DFT-r2SCAN predicts that CsRb3Mg2Pb2 (space group No. 6) has a volume of 45.5 Å^3/atom.
DFT-r2SCAN gives Pt2Au13 (space group P-1) a density of states at the Fermi energy of 0.28 per eV per atom.
DFT-r2SCAN predicts that Y2MnS4 (space group No. 36) has a compression modulus of 76 GPa.
DFT-r2SCAN gives YRh2PdGa4 (space group No. 166) a plasma frequency of 4.60 eV, an RMS Fermi velocity of 5.57 ×10⁵ m/s, a resistivity–mean free path product (ρλ) of 14.7 ×10⁻¹⁶ Ω m², a smallest intraband plasma frequency of 2.77 eV, a largest principal plasma frequency of 5.28 eV and a resistivity–mean free path product along the best axis of 11.8 ×10⁻¹⁶ Ω m².
DFT-HSE06 gives GaSF (space group Pnnm) a computed energy gap of 4.42 eV.
DFT-r2SCAN predicts that recoil-free γ-ray resonance absorption by iridium-193 in MgHf3Ir4 (space group No. 166) has a site-averaged isomer shift δIS (rel. to Ir metal) of 1.03 mm/s.
DFT-r2SCAN gives VPd3 (space group No. 139) a shortest V–Pd distance of 2.71 Å and a distance between nearest palladium atoms of 2.73 Å.
DFT-r2SCAN predicts that NiPd5As (space group No. 123) has an occupation n_3d per Ni atom of 8.5, an occupied Ni 3d band center relative to the Fermi level of -2.71 eV, an occupation n_4d per Pd atom of 9.3, an occupied Pd 4d band center relative to the Fermi level of -2.86 eV, an occupation n_4s per As atom of 1.6 and an occupied As 4s band center relative to the Fermi level of -12.22 eV.
DFT-r2SCAN gives Pd3ZnIn3 (space group R-3m) a main component Vzz of the EFG tensor at Pd of 2.13 ×10²¹ V/m², an electric field gradient asymmetry η at the palladium nucleus of 0.38, an absolute value of eQV_zz/h at the palladium nucleus of 34.1 MHz, a highest Pd NQR frequency of 9.95 MHz, a main component Vzz of the EFG tensor at Zn of 4.93 ×10²¹ V/m² and an electric field gradient asymmetry η at the zinc nucleus of 0.00.
r2SCAN shifted to the HSE06 gap gives PbPdUO6 (space group P-31c) a zero-frequency electronic refractive index of 2.52, an ion-clamped dielectric constant of 6.35, a real refractive index (589 nm) of 2.83, a long-wavelength birefringence of 0.145, a birefringence value (Δn) at λ = 589 nm of 0.146 and an absorption threshold for vertical transitions at α = 1 μm⁻¹ of 2.44 eV.
DFT-r2SCAN predicts that HfZrTiAg (space group No. 99) has a volume-normalized absorption cross section of a small nanosphere in water (400–700 nm) of 16 μm²/μm³ and a volume-normalized absorption cross section of a small nanosphere in water (700–1350 nm) of 3.2 μm²/μm³.
DFT-r2SCAN predicts that LaRu4P4 (space group No. 123) has a volume of 17.9 Å^3/atom.
DFT-r2SCAN predicts that Sr3Pd8Bi (space group No. 160) has a density of 9.14 g/cm³.
r2SCAN+rVV10 predicts that Y8As3TeSe4 (space group No. 166) has a formation energy from the elements of -1.95 eV atom⁻¹.
r2SCAN+U predicts that Mg14CoAlO16 (space group No. 47) has a formation energy from the elements of -2.91 eV atom⁻¹.
DFT-r2SCAN gives FeIr5Al6 (space group No. 65) an average Bader volume of Fe of 15.2 Å^3, an average Bader volume of Ir of 23.3 Å^3 and an average Bader volume of Al of 4.2 Å^3.
DFT-r2SCAN gives Ca2NiCoN2 (space group P42/mnm) a volume-normalized absorption cross section of a small nanosphere in water (400–700 nm) of 22 μm²/μm³ and a volume-normalized absorption cross section of a small nanosphere in water (700–1350 nm) of 7.6 μm²/μm³.
DFT-r2SCAN predicts that Ni4Cu5 (space group No. 139) has an occupation n_3d per Ni atom of 8.9, an occupied Ni 3d band center relative to the Fermi level of -1.79 eV, an occupation n_3d per Cu atom of 9.8 and an occupied Cu 3d band center relative to the Fermi level of -2.94 eV.
DFT-r2SCAN predicts that Tl2HgCdF6 (space group No. 12) has a formation energy from the elements of -1.99 eV atom⁻¹.
r2SCAN+U+rVV10 predicts that C4H20MnN4O18V6 (space group No. 2) has an elastic constant C44 of 18.7 GPa, an elastic constant C55 of 23.0 GPa, an elastic constant C66 of 17.9 GPa, an elastic constant C14 of 1.5 GPa, an elastic constant C15 of 0.4 GPa and an elastic constant C16 of -4.5 GPa.
DFT-HSE06 predicts that KCuPO4·H2O (space group No. 14) has a computed direct gap Eg^dir of 4.05 eV.
DFT-r2SCAN predicts that ordered NiIn0.5Ga0.5 (space group No. 194) has a wavelength of the reflectance dip of 410 nm and a R at the reflectance dip of 35 %.
r2SCAN+rVV10 predicts that Sc3SbTe2 (space group C2/c) has an occupation n_5s per Te atom of 1.7, an occupied Te 5s band center relative to the Fermi level of -12.81 eV, an occupation n_5p per Te atom of 4.7 and an occupied Te 5p band center relative to the Fermi level of -4.48 eV.
DFT-r2SCAN predicts that Ga2(HPO3)3·4H2O (space group No. 4) has an electron band mass of 1.20 mₑ.
DFT-r2SCAN gives Ca8Au3As2 (space group No. 65) a reflectance (λ = 450 nm) of 26 %, a reflectance (λ = 550 nm) of 26 %, a reflectance (λ = 633 nm) of 38 % and a reflectance (λ = 650 nm) of 42 %.
r2SCAN+rVV10 predicts that C16H22O2 (space group No. 2) has a me* (DOS) of 9.4 mₑ, a conduction-band effective DOS at 300 K of 7.2e+20 cm^-3, a spacing of the two lowest CBs of 0.04 eV, a m*_DOS,h of 16 mₑ, a Nv at 300 K of 1.6e+21 cm^-3 and an E(VB) − E(VB−1) of 0.08 eV.
DFT-r2SCAN gives AcGeSbO6 (space group P-31c) a convex hull distance ΔE_hull of 0.0 meV atom⁻¹, a cohesive energy of 5.38 eV atom⁻¹, a density of 6.88 g/cm³ and an energy of formation including the spin-orbit interaction of -2.375 eV atom⁻¹.
r2SCAN+rVV10 gives Fr2PaPo3 (space group No. 12) a computed direct gap Eg^dir of 0.94 eV and a computed SOC-corrected band gap of 0.70 eV.
DFT-r2SCAN gives Sr2CaZn6 (space group P6/mmm) an absolute value of eQV_zz/h at the calcium nucleus of 0.405 MHz, a highest Ca NQR frequency of 0.087 MHz, a main component Vzz of the EFG tensor at Zn of 6.79 ×10²¹ V/m², an electric field gradient asymmetry η at the zinc nucleus of 0.09, an absolute value of eQV_zz/h at the zinc nucleus of 20.0 MHz and a highest Zn NQR frequency of 6.00 MHz.
DFT-r2SCAN predicts that MgAgGa4 (space group No. 10) has a free-carrier plasma energy without interband screening of 8.80 eV, a minimum unscreened plasma energy over polarizations of 7.97 eV, a lowest volume plasmon energy Ep of 13.17 eV, a negative of the ratio of the real to the imaginary part of the permittivity at 633 nm of 1.2, an opaque-surface solar absorptance α_sol of 15 % and a VLT (10 nm film) of 11 %.
DFT-r2SCAN predicts that La2PdAu3Al4 (space group P-4m2) has a width of the energy range where the principal components of Re ε differ in sign of 0.00 eV and an average interband ε₂ between 800 and 2500 nm of 36.
DFT-r2SCAN predicts that Mg3TiPd2 (space group No. 227) has a volume-normalized absorption cross section of a small nanosphere in water (400–700 nm) of 14 μm²/μm³ and a volume-normalized absorption cross section of a small nanosphere in water (700–1350 nm) of 3.9 μm²/μm³.